Calculations on wurtzite ZnS doped with 8.33% Ca on the cation sites (stress-free, Zn$_{44}$Ca$_{4}$S$_{48}$ SQS supercell, one configuration, monodomain) with r2SCAN meta-GGA (remark: not checked against measurements) yield a piezoelectric constant e33 of 0.52 C/m², a piezoelectric constant e31 of -0.20 C/m², a piezoelectric constant e15 of -0.12 C/m² and a piezoelectric constant e31,f of a clamped film of -0.42 C/m².

Calculations on orthorhombic Pca2_1 Hf$_{0.5}$Zr$_{0.5}$O$_{2}$:Ca (3.12% of cation sites) with compensating vacancies on 1.56% and additional uncompensated vacancies on 1.56% of the O sites (zero stress, single Zr$_{16}$Hf$_{15}$CaO$_{62}$ SQS, single domain, axis 1 ∥ long axis, axis 3 ∥ P (fluorite reference)) with HSE06 hybrid DFT (remark: not checked against measurements) yield a piezoelectric constant e33 of -0.86 C/m², a piezoelectric constant e31 of -1.16 C/m², a piezoelectric constant e32 of -1.14 C/m², a piezoelectric constant e15 of -0.03 C/m² and a piezoelectric constant e24 of 0.73 C/m².

With HSE06 hybrid DFT, we obtain for polar orthorhombic (Pca21) HfO2 with La on 3.12% of the cation sites and H on 1.56% of the anion sites (stress-free, one quasi-random Hf31LaO63H cell, single domain, axis 1 the long one and 3 along the polarization as counted from fluorite) (remark: not checked against measurements) a piezoelectric constant e33 of -1.32 C/m², a piezoelectric constant e31 of -1.89 C/m², a piezoelectric constant e32 of -1.40 C/m², a piezoelectric constant e15 of -0.33 C/m² and a piezoelectric constant e24 of 0.50 C/m².

Calculations on polar orthorhombic (Pca21) HfO$_{2}$ with Y on 12.5% of the cation sites and compensating vacancies on 3.12% of the O sites (Hf$_{28}$Y$_{4}$O$_{62}$ SQS (one configuration), (001) film, in-plane strain -2% biaxial, single domain, long axis labelled 1, polarization axis labelled 3 with its sense taken from the fluorite parent) with DFT (PBEsol) (remark: not checked against measurements) yield a piezoelectric constant e33 of -0.30 C/m², a piezoelectric constant e31 of 0.26 C/m², a piezoelectric constant e32 of -1.20 C/m², a piezoelectric constant e15 of 0.37 C/m² and a piezoelectric constant e24 of 0.87 C/m².

With DFT (PBEsol), we obtain for polar orthorhombic (Pca21) ZrO$_{2}$ with Nd on 6.25% of the cation sites and compensating vacancies on 1.56% of the O sites (Zr$_{30}$Nd$_{2}$O$_{63}$ SQS (one configuration), (111) film, in-plane strain -2% biaxial, single domain, long axis labelled 1, polarization axis labelled 3 with its sense taken from the fluorite parent) (remark: not checked against measurements; functionals disagree widely) a piezoelectric constant e33 of -1.67 C/m².

Calculations on wurtzite ZnO with 16.7% Na and 16.7% B on the cation sublattice (stress-free, Zn$_{32}$Na$_{8}$B$_{8}$O$_{48}$ SQS supercell, one configuration, monodomain) with DFT (PBEsol) (remark: not checked against measurements) yield a piezoelectric constant e33 of 1.09 C/m², a piezoelectric constant e31 of -0.34 C/m², a piezoelectric constant e15 of -0.34 C/m² and a piezoelectric constant e31,f of a clamped film of -0.84 C/m².

Calculations on polar orthorhombic (Pca21) Hf$_{0.5}$Zr$_{0.5}$O$_{2}$ with Ag on 6.25% of the cation sites and compensating vacancies on 4.69% of the O sites (zero stress, single Hf$_{15}$Zr$_{15}$Ag$_{2}$O$_{61}$ SQS, single domain, axis 1 ∥ long axis, axis 3 ∥ P (fluorite reference)) with DFT (PBEsol) (remark: not checked against measurements; functionals disagree widely) yield a piezoelectric constant e33 of -0.57 C/m².

Calculations on polar orthorhombic (Pca21) ZrO2 with La on 6.25% of the cation sites, Sc on 6.25% of the cation sites and compensating vacancies on 3.12% of the O sites (stress-free, one quasi-random Zr28La2Sc2O62 cell, single domain, axis 1 the long one and 3 along the polarization as counted from fluorite) with DFT-LDA (remark: not checked against measurements; a more distorted form of the stress-free polar phase is lower) yield a piezoelectric constant e33 of -1.50 C/m², a piezoelectric constant e31 of -0.27 C/m², a piezoelectric constant e32 of -1.45 C/m², a piezoelectric constant e15 of 0.04 C/m² and a piezoelectric constant e24 of 0.77 C/m².

Calculations on vacancy-compensated, anion-doped Pca2₁ HfO$_{2}$ with N on 3.12% of anion sites and 1.56% of O sites empty (single-domain (001)-oriented film, -2% biaxial strain, Hf$_{32}$O$_{61}$N$_{2}$ supercell, axis 1 along the long axis, axis 3 along the polarization referenced to fluorite) with DFT (PBEsol) (remark: not checked against measurements) yield a piezoelectric constant e33 of -0.49 C/m², a piezoelectric constant e31 of -0.71 C/m², a piezoelectric constant e32 of -1.28 C/m², a piezoelectric constant e15 of 0.02 C/m² and a piezoelectric constant e24 of 0.79 C/m².

Calculations on orthorhombic Pca2_1 Hf$_{0.5}$Zr$_{0.5}$O$_{2}$:Sr (3.12% of cation sites) with compensating vacancies on 1.56% and additional uncompensated vacancies on 3.12% of the O sites (zero stress, single Zr$_{16}$Hf$_{15}$SrO$_{61}$ SQS, single domain, axis 1 ∥ long axis, axis 3 ∥ P (fluorite reference)) with r2SCAN+rVV10 (remark: not checked against measurements) yield a piezoelectric constant e33 of -1.32 C/m², a piezoelectric constant e31 of -1.02 C/m², a piezoelectric constant e32 of -1.36 C/m², a piezoelectric constant e15 of 0.00 C/m² and a piezoelectric constant e24 of 0.73 C/m².

With DFT-LDA, we obtain for polar orthorhombic (Pca21) ZrO$_{2}$ with Eu on 6.25% of the cation sites and compensating vacancies on 1.56% of the O sites (zero stress, single Zr$_{30}$Eu$_{2}$O$_{63}$ SQS, single domain, axis 1 ∥ long axis, axis 3 ∥ P (fluorite reference)) (remark: not checked against measurements) a piezoelectric constant e33 of -1.14 C/m², a piezoelectric constant e31 of 1.05 C/m², a piezoelectric constant e32 of -1.54 C/m², a piezoelectric constant e15 of 0.12 C/m² and a piezoelectric constant e24 of 1.00 C/m².

Calculations on Si/Ce co-substituted Pca2₁ Hf$_{0.5}$Zr$_{0.5}$O$_{2}$ (Si on 6.25% of cation sites, Ce on 6.25% of cation sites) (zero stress, single Hf$_{14}$Zr$_{14}$Si$_{2}$Ce$_{2}$O$_{64}$ SQS, single domain, axis 1 ∥ long axis, axis 3 ∥ P (fluorite reference)) with r2SCAN+rVV10 (remark: not checked against measurements) yield a piezoelectric constant e33 of -2.20 C/m², a piezoelectric constant e31 of -1.69 C/m², a piezoelectric constant e32 of -2.16 C/m², a piezoelectric constant e15 of -0.22 C/m² and a piezoelectric constant e24 of 0.80 C/m².

With r2SCAN+rVV10, we obtain for polar orthorhombic (Pca21) HfO2 with Sc on 3.12% of the cation sites and V on 3.12% of the cation sites (stress-free, one quasi-random Hf30ScVO64 cell, single domain, axis 1 the long one and 3 along the polarization as counted from fluorite) (remark: not checked against measurements) a piezoelectric constant e33 of -1.56 C/m², a piezoelectric constant e31 of -2.35 C/m², a piezoelectric constant e32 of -1.78 C/m², a piezoelectric constant e15 of -0.39 C/m² and a piezoelectric constant e24 of 0.60 C/m².

With DFT-LDA, we obtain for wurtzite GaN with Zn on 12.5% of the cation sites and Ge on 12.5% of the cation sites (stress-free, one quasi-random Ga36Zn6Ge6N48 cell, single domain) (remark: not checked against measurements) a piezoelectric constant e33 of 0.76 C/m², a piezoelectric constant e31 of -0.46 C/m², a piezoelectric constant e15 of -0.31 C/m² and a piezoelectric constant e31,f of a clamped film of -0.65 C/m².

Calculations on polar o-Hf$_{0.5}$Zr$_{0.5}$O$_{2}$ co-doped with cation-site Al (3.12%) and anion-site H (1.56%) (zero stress, single Zr$_{16}$Hf$_{15}$AlO$_{63}$H SQS, single domain, axis 1 ∥ long axis, axis 3 ∥ P (fluorite reference)) with r2SCAN+rVV10 (remark: not checked against measurements) yield a piezoelectric constant e33 of -1.65 C/m², a piezoelectric constant e31 of -1.65 C/m², a piezoelectric constant e32 of -1.66 C/m², a piezoelectric constant e15 of -0.26 C/m² and a piezoelectric constant e24 of 0.68 C/m².

Calculations on polar o-HfO$_{2}$ co-doped with cation-site Al (6.25%) and anion-site H (3.12%) (zero stress, single Hf$_{30}$Al$_{2}$O$_{62}$H$_{2}$ SQS, single domain, axis 1 ∥ long axis, axis 3 ∥ P (fluorite reference)) with r2SCAN meta-GGA (remark: not checked against measurements) yield a piezoelectric constant e33 of -1.56 C/m², a piezoelectric constant e31 of -1.94 C/m², a piezoelectric constant e32 of -1.47 C/m², a piezoelectric constant e15 of -0.36 C/m² and a piezoelectric constant e24 of 0.61 C/m².